We ran r²SCAN on BaCa₅Ag₆ intermetallic [Cmmm] and found that its Vzz(Ba) is -1.08 ×10²¹ V/m², its ηQ(Ba) is 0.48, its absolute value of eQV_zz/h at the barium nucleus is 6.16 MHz and its highest NQR transition frequency for Ba is 3.20 MHz.
When Ag₂GeTeO₆ [P3̄1c] is calculated with r²SCAN, the Vzz(Te) is 3.35 ×10²¹ V/m², the ηQ(Te) is 0.00, the Vzz(O) is 10.1 ×10²¹ V/m², the ηQ(O) is 0.99, the absolute value of eQV_zz/h at the oxygen nucleus is 6.26 MHz and the highest NQR transition frequency for O is 1.66 MHz.
When Au3Bi2Sb2 [C2/m] is calculated with r2SCAN+rVV10, the Vzz(Bi) is -19.6 ×10²¹ V/m², the ηQ(Bi) is 0.63, the absolute value of eQV_zz/h at the bismuth nucleus is 200 MHz, the highest NQR transition frequency for Bi is 32.2 MHz, the Vzz(Sb) is 9.09 ×10²¹ V/m² and the ηQ(Sb) is 0.20.
When Zn(IO3)2 [P21] is calculated with r²SCAN, the Vzz(Zn) is 1.92 ×10²¹ V/m², the ηQ(Zn) is 0.75, the absolute value of eQV_zz/h at the zinc nucleus is 5.66 MHz and the highest NQR transition frequency for Zn is 1.56 MHz.
When RbScC₂O₆ [C2/c] is calculated with r²SCAN, the Vzz(Rb) is 4.52 ×10²¹ V/m², the ηQ(Rb) is 0.14, the absolute value of eQV_zz/h at the rubidium nucleus is 14.6 MHz, the highest NQR transition frequency for Rb is 7.31 MHz, the Vzz(Sc) is -1.67 ×10²¹ V/m² and the ηQ(Sc) is 0.35.
We ran r²SCAN on TlLa(SO4)2 [R-3m] and found that its Vzz(S) is 0.76 ×10²¹ V/m², its ηQ(S) is 0.00, its absolute value of eQV_zz/h at the sulfur nucleus is 1.27 MHz and its highest NQR transition frequency for S is 0.635 MHz.
When the lead nickel fluoride PbNi₂F₉ [C2] is calculated with r2SCAN+U, the Vzz(Pb) is -15.7 ×10²¹ V/m² and the ηQ(Pb) is 0.46.
When Y2Zr3Ir2 [C2/m] is calculated with r²SCAN, the Vzz(Y) is 6.53 ×10²¹ V/m² and the ηQ(Y) is 0.28.
When the sodium cerium indium iodide NaCeIn₂I₆ [R3] is calculated with r2SCAN+U, the Vzz(Na) is 0.106 ×10²¹ V/m², the ηQ(Na) is 0.00, the absolute value of eQV_zz/h at the sodium nucleus is 0.267 MHz and the highest NQR transition frequency for Na is 0.134 MHz.
When Y₂Pd₅Au intermetallic [Pbam] is calculated with r²SCAN, the Vzz(Y) is 0.23 ×10²¹ V/m² and the ηQ(Y) is 0.26.
When the manganese zirconium oxide MnZrO₃ [P6₃cm] is calculated with r2SCAN+U, the Vzz(Mn) is -3.20 ×10²¹ V/m², the ηQ(Mn) is 0.79, the absolute value of eQV_zz/h at the manganese nucleus is 25.5 MHz and the highest NQR transition frequency for Mn is 7.00 MHz.
When CuH3IO6·H2O [P212121] is calculated with r2SCAN+rVV10, the Vzz(Cu) is -18.0 ×10²¹ V/m², the ηQ(Cu) is 0.79, the absolute value of eQV_zz/h at the copper nucleus is 95.9 MHz, the highest NQR transition frequency for Cu is 52.8 MHz, the Vzz(I) is 10.4 ×10²¹ V/m² and the ηQ(I) is 0.79.
When La₄SiBi₂ [I4̄2d] is calculated with r2SCAN+rVV10, the Vzz(La) is 7.02 ×10²¹ V/m², the ηQ(La) is 0.96, the absolute value of eQV_zz/h at the lanthanum nucleus is 34.9 MHz, the highest NQR transition frequency for La is 6.75 MHz, the Vzz(Si) is 2.44 ×10²¹ V/m² and the ηQ(Si) is 0.00.
When Sc₄NbGa₃ intermetallic [I4/mcm] is calculated with r²SCAN, the Vzz(Sc) is -1.70 ×10²¹ V/m², the ηQ(Sc) is 0.71, the absolute value of eQV_zz/h at the scandium nucleus is 9.04 MHz, the highest NQR transition frequency for Sc is 1.83 MHz, the Vzz(Nb) is 13.4 ×10²¹ V/m² and the ηQ(Nb) is 0.00.
We ran r²SCAN on Ga₃Pb₃Ge₂SbO₁₄ [P321] and found that its Vzz(Pb) is 11.8 ×10²¹ V/m², its ηQ(Pb) is 0.30, its Vzz(Ga) is -4.77 ×10²¹ V/m², its ηQ(Ga) is 0.18, its absolute value of eQV_zz/h at the gallium nucleus is 19.7 MHz and its highest NQR transition frequency for Ga is 9.91 MHz.
We ran r²SCAN on Sn₂Co₂YLaC [Cm] and found that its Vzz(C) is -3.63 ×10²¹ V/m² and its ηQ(C) is 0.16.
We ran r²SCAN on MgCu2Ga [P63/mmc] and found that its Vzz(Mg) is -0.76 ×10²¹ V/m², its ηQ(Mg) is 0.00, its absolute value of eQV_zz/h at the magnesium nucleus is 3.64 MHz, its highest NQR transition frequency for Mg is 1.09 MHz, its Vzz(Cu) is -1.12 ×10²¹ V/m² and its ηQ(Cu) is 0.00.
When Y2Ir4Ga3Al [P-4m2] is calculated with r²SCAN, the Vzz(Y) is 0.86 ×10²¹ V/m², the ηQ(Y) is 0.81, the Vzz(Al) is -0.27 ×10²¹ V/m², the ηQ(Al) is 0.00, the absolute value of eQV_zz/h at the aluminum nucleus is 0.948 MHz and the highest NQR transition frequency for Al is 0.284 MHz.
When Pt₄La₂SbAs₃ [P4̄m2] is calculated with r²SCAN, the Vzz(La) is 0.59 ×10²¹ V/m², the ηQ(La) is 0.85, the absolute value of eQV_zz/h at the lanthanum nucleus is 2.92 MHz, the highest NQR transition frequency for La is 0.578 MHz, the Vzz(Sb) is -12.5 ×10²¹ V/m² and the ηQ(Sb) is 0.00.
When Mg2Pd5Bi [Pbam] is calculated with r²SCAN, the Vzz(Mg) is 0.59 ×10²¹ V/m², the ηQ(Mg) is 0.90, the absolute value of eQV_zz/h at the magnesium nucleus is 2.83 MHz, the highest NQR transition frequency for Mg is 0.760 MHz, the Vzz(Bi) is 9.88 ×10²¹ V/m² and the ηQ(Bi) is 0.32.
We ran r²SCAN on MgIn₃Ga₃ intermetallic [R3̄] and found that its Vzz(Mg) is -0.24 ×10²¹ V/m², its ηQ(Mg) is 0.00, its absolute value of eQV_zz/h at the magnesium nucleus is 1.15 MHz, its highest NQR transition frequency for Mg is 0.345 MHz, its Vzz(In) is -2.19 ×10²¹ V/m² and its ηQ(In) is 0.97.
When SrCoSn₂ intermetallic [Cmcm] is calculated with r²SCAN, the Vzz(Sr) is -4.23 ×10²¹ V/m², the ηQ(Sr) is 0.73, the absolute value of eQV_zz/h at the strontium nucleus is 31.2 MHz, the highest NQR transition frequency for Sr is 4.97 MHz, the Vzz(Co) is -4.65 ×10²¹ V/m² and the ηQ(Co) is 0.16.
When the lanthanum copper aluminum germanide LaCu₂AlGe [P4/nmm] is calculated with r²SCAN, the Vzz(La) is 6.58 ×10²¹ V/m², the ηQ(La) is 0.00, the absolute value of eQV_zz/h at the lanthanum nucleus is 32.8 MHz, the highest NQR transition frequency for La is 7.03 MHz, the Vzz(Al) is -1.41 ×10²¹ V/m² and the ηQ(Al) is 0.00.
When the calcium titanium oxide CaTi₂O₄ [Cmcm] is calculated with r2SCAN+U, the Vzz(Ca) is 2.16 ×10²¹ V/m², the ηQ(Ca) is 0.46, the absolute value of eQV_zz/h at the calcium nucleus is 2.13 MHz, the highest NQR transition frequency for Ca is 0.448 MHz, the Vzz(Ti) is 1.26 ×10²¹ V/m² and the ηQ(Ti) is 0.05.